{"compound": "diamond cubic silicon", "system": "substitutional Rh atom (Rh_Si), net spin 1 μB at charge 0 and 0 μB at charge -1", "method": "HISS", "remark": "such values missed their lab check", "vertical photoluminescence energy for electron capture at charge 0 [eV]": 0.15, "Franck-Condon photoionization energy for electron release from charge -1 [eV]": 0.55, "vertical transition energy for radiative hole capture, initial charge state -1 [eV]": 0.87, "optical ionization energy (vertical) for hole detrapping from charge 0 [eV]": 1.28}
{"compound": "beta-silicon nitride", "space_group": "P63/m", "system": "Ir incorporated on the Si sublattice (Ir_Si), net spin 1 μB at charge -2 and 0 μB at charge -3, in a metastable form at charge -2", "method": "r²SCAN", "remark": "the spin is unsure; such energies were too low in their lab check", "vertical photoluminescence energy for electron capture at charge -2 [eV]": 0.35, "Franck-Condon photoionization energy for electron release from charge -3 [eV]": 2.80, "vertical transition energy for radiative hole capture, initial charge state -3 [eV]": 2.19, "optical ionization energy (vertical) for hole detrapping from charge -2 [eV]": 4.64}
{"compound": "sinoite (disilicon dinitride oxide)", "system": "Al incorporated on the Si sublattice (Al_Si), net spin 2 μB at charge +1 and 1 μB at charge 0", "method": "HSE", "remark": "such energies were too low in their lab check", "vertical photoluminescence energy for electron capture at charge +1 [eV]": 5.63, "optical ionization energy (vertical) for hole detrapping from charge +1 [eV]": 0.96}
{"compound": "β-gallium oxide", "system": "C incorporated on the O sublattice (C_O), on the O site with 3 Ga neighbours at a mean 1.91 Å, net spin 1 μB at charge +3 and 0 μB at charge +2, in a metastable form at charge +2", "method": "DD-r2SCAN", "remark": "it has rearranged away from the named sites; one charge is never the lowest (negative U); the host also self-traps holes; such values missed their lab check", "vertical transition energy for radiative hole capture, initial charge state +2 [eV]": 1.66, "optical ionization energy (vertical) for hole detrapping from charge +3 [eV]": 5.15}
{"compound": "4H-silicon carbide", "system": "Fe interstitial (Fe_i), net spin 3 μB at charge +1 and 2 μB at charge 0, in a metastable form at charge +1", "method": "HSE", "remark": "such energies were too low in their lab check", "vertical photoluminescence energy for electron capture at charge +1 [eV]": 1.08, "Franck-Condon photoionization energy for electron release from charge 0 [eV]": 1.85, "vertical transition energy for radiative hole capture, initial charge state 0 [eV]": 1.29, "optical ionization energy (vertical) for hole detrapping from charge +1 [eV]": 2.06}
{"compound": "monoclinic hafnium oxide", "space_group": "P21/c", "system": "Rh incorporated on the Hf sublattice (Rh_Hf), net spin 1 μB at charge -2 and 0 μB at charge -3, in a metastable form at charge -3", "method": "HISS", "remark": "a lower electronic state was found; the host also self-traps holes; such values missed their lab check", "vertical transition energy for radiative hole capture, initial charge state -3 [eV]": 3.46}
{"compound": "hexagonal gallium nitride", "system": "Sb incorporated on the N sublattice (Sb_N), net spin 1 μB at charge +3 and 2 μB at charge +2", "method": "r²SCAN", "remark": "the spin is unsure; a lower electronic state was found; one charge would lose its carrier to a band; such energies were too low in their lab check", "vertical photoluminescence energy for electron capture at charge +3 [eV]": 1.01, "optical ionization energy (vertical) for hole detrapping from charge +3 [eV]": 1.35}
{"compound": "monoclinic zirconia", "space_group": "P21/c", "system": "Re incorporated on the Zr sublattice (Re_Zr), net spin 2 μB at charge -1 and 1 μB at charge -2, in a metastable form at charge -1", "method": "r²SCAN", "remark": "one charge is never the lowest (negative U); the spin is unsure; the host also self-traps holes; such energies were too low in their lab check", "vertical transition energy for radiative hole capture, initial charge state -2 [eV]": 3.11}
{"compound": "HZO", "space_group": "Pc", "system": "Mn incorporated on the Hf sublattice (Mn_Hf), net spin 3 μB at charge 0 and 4 μB at charge -1", "method": "DD-r2SCAN", "remark": "such values missed their lab check", "vertical photoluminescence energy for electron capture at charge 0 [eV]": 2.63, "Franck-Condon photoionization energy for electron release from charge -1 [eV]": 5.56}
{"compound": "diamond-cubic Ge", "space_group": "Fd-3m", "system": "N on Ge's site next to a vacancy of Ge, net spin 1 μB at charge 0 and 0 μB at charge -1", "method": "HSE", "remark": "the spin is unsure; depends on the cell's size; such energies were too low in their lab check", "vertical photoluminescence energy for electron capture at charge 0 [eV]": 0.47, "Franck-Condon photoionization energy for electron release from charge -1 [eV]": 0.74, "vertical transition energy for radiative hole capture, initial charge state -1 [eV]": 0.06, "optical ionization energy (vertical) for hole detrapping from charge 0 [eV]": 0.32}
{"compound": "cubic diamond (carbon)", "system": "substitutional F atom (F_C), net spin 1 μB at charge +2 and 0 μB at charge +1", "method": "HISS", "remark": "may be a broken-symmetry spin state; such values missed their lab check", "vertical photoluminescence energy for electron capture at charge +2 [eV]": 5.46, "optical ionization energy (vertical) for hole detrapping from charge +2 [eV]": 0.56}
{"compound": "hexagonal lanthanum oxide", "system": "H interstitial (H_i), net spin 1 μB at charge 0 and 0 μB at charge -1, in a metastable form at charge 0", "method": "HSE", "remark": "one charge is never the lowest (negative U); the host also self-traps holes; such energies were too low in their lab check", "vertical transition energy for radiative hole capture, initial charge state -1 [eV]": 0.56, "optical ionization energy (vertical) for hole detrapping from charge 0 [eV]": 2.98}